- step CH3OH* + Cl* → CH3O* + HCl* on Ir(111) with a preadsorbed Cl coverage of 7.8 nm⁻², 1.03 nm² surface supercell: harmonic transition-state theory on optB88-vdW//rev-vdW-DF2 (remark: the same calculation in rev-vdW-DF2 missed its lab check on clean surfaces' barriers; the layer rearranges into a higher form than its reference, and a lower one may exist; the barrier may be too high, as the path starts above the reactants' lowest state; the search may have missed a lower arrangement of the layer) log10 of the forward rate constant in s⁻¹ (200 °C, per site at unit coverages) 0.7, log10 of the forward rate constant in s⁻¹ (300 °C, per site at unit coverages) 2.9, log10 of the forward rate constant in s⁻¹ (400 °C, per site at unit coverages) 4.4, log10 of the backward rate constant in s⁻¹ (300 °C, per site at unit coverages) 8.7
- the reaction W(N(CH3)2)* → W(CH3NCH2)* + H* on W(110): harmonic transition-state theory on rev-vdW-DF2 (remark: this method missed its lab check on barriers) log10 of the forward rate constant in s⁻¹ (200 °C) 7.2, log10 of the forward rate constant in s⁻¹ (300 °C) 8.3, log10 of the forward rate constant in s⁻¹ (400 °C) 9.0, log10 of the backward rate constant in s⁻¹ (300 °C, per site at unit coverages) 1.0
- CH2NH* → CH2N* + H* on Mo(321): harmonic transition-state theory on r2SCAN+rVV10//rev-vdW-DF2 (remark: the same calculation in rev-vdW-DF2 missed its lab check on barriers) log10 of the forward rate constant in s⁻¹ (200 °C) 4.4, log10 of the forward rate constant in s⁻¹ (300 °C) 6.0, log10 of the forward rate constant in s⁻¹ (400 °C) 7.0, log10 of the backward rate constant in s⁻¹ (300 °C, per site at unit coverages) -3.2, log10 of the reaction probability per collision from the gas (300 °C) 0.0
- step from cyclo[CCHCH2CH(O)CHCH]* and O* (initial state) to cyclo[CCHCHCH(O)CHCH]* and OH* (final state) on the Ru(10-15) facet: harmonic transition-state theory on RPBE//rev-vdW-DF2 log10 of the forward rate constant in s⁻¹ (200 °C, per site at unit coverages) -3.7, log10 of the forward rate constant in s⁻¹ (300 °C, per site at unit coverages) -0.7, log10 of the forward rate constant in s⁻¹ (400 °C, per site at unit coverages) 1.4, log10 of the backward rate constant in s⁻¹ (300 °C, per site at unit coverages) -3.3
- surface dissociation step SiClI2* + * → SiClI* + I* on Ni/Si-terminated NiSi(111): harmonic transition-state theory on r2SCAN+rVV10//rev-vdW-DF2 (remark: the same calculation in rev-vdW-DF2 missed its lab check on barriers) log10 of the forward rate constant in s⁻¹ (200 °C) 12.0, log10 of the forward rate constant in s⁻¹ (300 °C) 12.1, log10 of the forward rate constant in s⁻¹ (400 °C) 12.2
- the reaction NH* → H* + N* on Rh(211): harmonic transition-state theory on RPBE//rev-vdW-DF2 log10 of the forward rate constant in s⁻¹ (200 °C) 3.1, log10 of the forward rate constant in s⁻¹ (300 °C) 4.9, log10 of the forward rate constant in s⁻¹ (400 °C) 6.2, log10 of the backward rate constant in s⁻¹ (300 °C, per site at unit coverages) 2.8
- MoCl5* + SiH3* → MoCl4* + SiH3Cl* on Mo3Si(110) (Si termination): harmonic transition-state theory on optB88-vdW//rev-vdW-DF2 (remark: the same calculation in rev-vdW-DF2 missed its lab check on barriers; close to its periodic image, so may depend on the cell's size) log10 of the forward rate constant in s⁻¹ (200 °C, per site at unit coverages) 3.4, log10 of the forward rate constant in s⁻¹ (300 °C, per site at unit coverages) 5.0, log10 of the forward rate constant in s⁻¹ (400 °C, per site at unit coverages) 6.1, log10 of the backward rate constant in s⁻¹ (300 °C, per site at unit coverages) 0.1
- surface reaction NH3* + Cl* ⟶ NH2* + HCl* on the Cu(111) slab: harmonic transition-state theory on optB88-vdW//rev-vdW-DF2 (remark: the same calculation in rev-vdW-DF2 missed its lab check on barriers) log10 of the forward rate constant in s⁻¹ (200 °C, per site at unit coverages) -2.7, log10 of the forward rate constant in s⁻¹ (300 °C, per site at unit coverages) 0.0, log10 of the forward rate constant in s⁻¹ (400 °C, per site at unit coverages) 2.0, log10 of the backward rate constant in s⁻¹ (300 °C, per site at unit coverages) 12.6
- formation of Ti(N(CH3)2)2Cl* and AlCl3* from Ti(N(CH3)2)2Cl2* and AlCl2* on the Al termination of γ-TiAl(110): harmonic transition-state theory on rev-vdW-DF2 (remark: this method missed its lab check on barriers) log10 of the forward rate constant in s⁻¹ (200 °C, per site at unit coverages) 7.6, log10 of the forward rate constant in s⁻¹ (300 °C, per site at unit coverages) 8.4, log10 of the forward rate constant in s⁻¹ (400 °C, per site at unit coverages) 9.0, log10 of the backward rate constant in s⁻¹ (300 °C, per site at unit coverages) 7.8
- reaction OH* → H* + O* on Si-terminated tetragonal MoSi2(112) precovered with 14.5 O per nm², 1.24 nm² surface supercell: harmonic transition-state theory on RPBE//rev-vdW-DF2 (remark: the surface itself rearranges; the layer rearranges into a lower form than its reference; the layer has a lower arrangement that the search missed; counts from the reactant's rearranged layer; the top may be too high, as its layer is in a higher form than the reactant's; may include a further rebuilding of the surface) log10 of the forward rate constant in s⁻¹ (200 °C) -1.1, log10 of the forward rate constant in s⁻¹ (300 °C) 1.3, log10 of the forward rate constant in s⁻¹ (400 °C) 2.9
- dissociation of adsorbed SiO into adsorbed O and Si on Al/Ni-terminated NiAl(110): harmonic transition-state theory on RPBE//rev-vdW-DF2 log10 of the forward rate constant in s⁻¹ (200 °C) 6.2, log10 of the forward rate constant in s⁻¹ (300 °C) 7.4, log10 of the forward rate constant in s⁻¹ (400 °C) 8.1, log10 of the backward rate constant in s⁻¹ (300 °C, per site at unit coverages) 9.9, log10 of the reaction probability per collision from the gas (300 °C) 0.0
- SiHOH_ads → SiOH_ads + H_ads on silicon-terminated tetragonal WSi2(112): harmonic transition-state theory on r2SCAN+rVV10//rev-vdW-DF2 (remark: the same calculation in rev-vdW-DF2 missed its lab check on barriers; the barrier may be too low, as DFT didn't follow the whole path) log10 of the forward rate constant in s⁻¹ (200 °C) 5.8, log10 of the forward rate constant in s⁻¹ (300 °C) 7.0, log10 of the forward rate constant in s⁻¹ (400 °C) 7.9, log10 of the backward rate constant in s⁻¹ (300 °C, per site at unit coverages) 4.7
- surface dissociation step CH3NC(CH3)NCH2* + * → CH3NC(CH3)NCH* + H* on Co/Si-terminated CoSi(100): harmonic transition-state theory on r2SCAN+rVV10//rev-vdW-DF2 (remark: the same calculation in rev-vdW-DF2 missed its lab check on barriers; the slab's lower magnetic state isn't used) log10 of the forward rate constant in s⁻¹ (200 °C) 5.5, log10 of the forward rate constant in s⁻¹ (300 °C) 6.9, log10 of the forward rate constant in s⁻¹ (400 °C) 7.9, log10 of the backward rate constant in s⁻¹ (300 °C, per site at unit coverages) 9.6, log10 of the reaction probability per collision from the gas (300 °C) 0.0
- CH3O* → CH3* + O* on the Si-terminated CoSi2(111) surface: harmonic transition-state theory on optB88-vdW//rev-vdW-DF2 (remark: the same calculation in rev-vdW-DF2 missed its lab check on barriers) log10 of the forward rate constant in s⁻¹ (200 °C) -6.2, log10 of the forward rate constant in s⁻¹ (300 °C) -2.9, log10 of the forward rate constant in s⁻¹ (400 °C) -0.6, log10 of the backward rate constant in s⁻¹ (300 °C, per site at unit coverages) -5.7
- surface reaction IrF6(ads) + AlCl3(ads) → IrF5(ads) + AlCl3F(ads) on Al/Ir-terminated IrAl(110): harmonic transition-state theory on optB88-vdW//rev-vdW-DF2 (remark: the same calculation in rev-vdW-DF2 missed its lab check on barriers; the surface itself rearranges; only an estimate, as no saddle converged) log10 of the forward rate constant in s⁻¹ (200 °C, per site at unit coverages) 4.5, log10 of the forward rate constant in s⁻¹ (300 °C, per site at unit coverages) 5.8, log10 of the forward rate constant in s⁻¹ (400 °C, per site at unit coverages) 6.7
- decomposition CH3CH2CH3* → CH3CH2CH2* + H* over Si-terminated PtSi(011), indexed with b < a < c: harmonic transition-state theory on rev-vdW-DF2 (remark: this method missed its lab check on barriers) log10 of the forward rate constant in s⁻¹ (200 °C) 0.0, log10 of the forward rate constant in s⁻¹ (300 °C) 2.0, log10 of the forward rate constant in s⁻¹ (400 °C) 3.4, log10 of the backward rate constant in s⁻¹ (300 °C, per site at unit coverages) -6.4, log10 of the reaction probability per collision from the gas (300 °C) -10.5
- C2H6* → C2H5* + H* on the Si-terminated NbSi2(10-12) surface: harmonic transition-state theory on rev-vdW-DF2 (remark: this method missed its lab check on barriers) log10 of the forward rate constant in s⁻¹ (200 °C) 0.7, log10 of the forward rate constant in s⁻¹ (300 °C) 2.4, log10 of the forward rate constant in s⁻¹ (400 °C) 3.7, log10 of the backward rate constant in s⁻¹ (300 °C, per site at unit coverages) 0.3, log10 of the reaction probability per collision from the gas (300 °C) -9.6
- the reaction Ta(CH3)3Cl2* + SiH3* → Ta(CH3)3Cl* + SiH3Cl* on Si-terminated TaSi2(10-12): harmonic transition-state theory on r2SCAN+rVV10//rev-vdW-DF2 (remark: the same calculation in rev-vdW-DF2 missed its lab check on barriers; further bonds break past the saddle) log10 of the forward rate constant in s⁻¹ (200 °C, per site at unit coverages) -1.9, log10 of the forward rate constant in s⁻¹ (300 °C, per site at unit coverages) 0.8, log10 of the forward rate constant in s⁻¹ (400 °C, per site at unit coverages) 2.7, log10 of the backward rate constant in s⁻¹ (300 °C, per site at unit coverages) 1.5
- the reaction Co(CO)3(NO)* → Co(CO)3* + NO* on Co(0001): harmonic transition-state theory on RPBE//rev-vdW-DF2 (remark: a ligand is bound by another atom than usual; it probably has a faster way to split) log10 of the forward rate constant in s⁻¹ (200 °C) 12.2, log10 of the forward rate constant in s⁻¹ (300 °C) 12.4, log10 of the forward rate constant in s⁻¹ (400 °C) 12.6, log10 of the backward rate constant in s⁻¹ (300 °C, per site at unit coverages) 8.7
- RhSi(011) surface process Si2H6* + F* → SiH3SiH2* + HF* (terminating layer Si, MnP-type crystal, axis order b < a < c): harmonic transition-state theory on RPBE//rev-vdW-DF2 (remark: the barrier may be far too high, as the path may not begin at the reactant's lowest pose; probably too high; only an estimate, as no saddle converged) log10 of the forward rate constant in s⁻¹ (200 °C, per site at unit coverages) 5.1, log10 of the forward rate constant in s⁻¹ (300 °C, per site at unit coverages) 7.0, log10 of the forward rate constant in s⁻¹ (400 °C, per site at unit coverages) 8.3
- the reaction Sc(MeCp)* → Sc(cyclo[C(CH2)CHCHCHCH])* + H* on Al/Sc-terminated Al3Sc(111): harmonic transition-state theory on rev-vdW-DF2 (remark: this method missed its lab check on barriers; the barrier may be too low, as DFT didn't follow the whole path) log10 of the forward rate constant in s⁻¹ (200 °C) 3.6, log10 of the forward rate constant in s⁻¹ (300 °C) 5.2, log10 of the forward rate constant in s⁻¹ (400 °C) 6.4, log10 of the backward rate constant in s⁻¹ (300 °C, per site at unit coverages) 6.9
- SiCl2CH3(a) → SiClCH3(a) + Cl(a) on the Si-terminated (111) face of TiSi2, Strukturbericht C54: harmonic transition-state theory on optB88-vdW//rev-vdW-DF2 (remark: the same calculation in rev-vdW-DF2 missed its lab check on barriers) log10 of the forward rate constant in s⁻¹ (200 °C) 11.0, log10 of the forward rate constant in s⁻¹ (300 °C) 11.3, log10 of the forward rate constant in s⁻¹ (400 °C) 11.5, log10 of the backward rate constant in s⁻¹ (300 °C, per site at unit coverages) 12.1
- elementary step SiCl2I2* → SiClI2* + Cl* on the Si-terminated (210) surface of TiSi (cell with b < c < a): harmonic transition-state theory on RPBE//rev-vdW-DF2 (remark: an adsorbate has partly split; it probably has a faster way to split; no saddle was found on the path) log10 of the forward rate constant in s⁻¹ (200 °C) 12.2, log10 of the forward rate constant in s⁻¹ (300 °C) 12.5, log10 of the forward rate constant in s⁻¹ (400 °C) 12.8
- the reaction Mo(HBr)(NH2)* → Mo(NH2)* + HBr* on Mo/N-terminated β-Mo2N(001): harmonic transition-state theory on optB88-vdW//rev-vdW-DF2 (remark: the same calculation in rev-vdW-DF2 missed its lab check on barriers) log10 of the forward rate constant in s⁻¹ (200 °C) 7.4, log10 of the forward rate constant in s⁻¹ (300 °C) 8.3, log10 of the forward rate constant in s⁻¹ (400 °C) 9.0, log10 of the backward rate constant in s⁻¹ (300 °C, per site at unit coverages) 9.9
- the reaction CH2NCH2* → CH2N* + CH2* on Si-terminated NiSi2(111): harmonic transition-state theory on optB88-vdW//rev-vdW-DF2 (remark: the same calculation in rev-vdW-DF2 missed its lab check on barriers) log10 of the forward rate constant in s⁻¹ (200 °C) 0.9, log10 of the forward rate constant in s⁻¹ (300 °C) 3.3, log10 of the forward rate constant in s⁻¹ (400 °C) 5.0, log10 of the backward rate constant in s⁻¹ (300 °C, per site at unit coverages) 3.7